Simulation summary

ZrSe₂Br₂ (C2/m, monoclinic); HSE06+D3; calculated largest spacing between adjacent energy levels near the Fermi level: 2.072 eV; calculated energy gap between occupied and unoccupied states: 2.072 eV